Simulation summary

Formula	Space group	System	Method	Remark	Result	measured
tetragonal AgCd2Fe	P4/mmm, #123	+2% equibiaxial strain in (001)	r2SCAN meta-GGA	doubtful: the differences between the cells may be largely numerical noise or rounding	lowest optical phonon at the zone centre (negative if imaginary) 70.66 cm⁻¹	-
cubic GaN	-	+2% equibiaxial strain in (110)	r2SCAN meta-GGA	-	lowest optical phonon at the zone centre (negative if imaginary) 513.4 cm⁻¹; mean lattice thermal conductivity at 300 K 167.4 W/(m K); mean lattice thermal conductivity at 300 K with a single isotope of each element 231.1 W/(m K)	unstrained GaN (P63mc): thermal conductivity 2.3 W/(cm K) (bulk)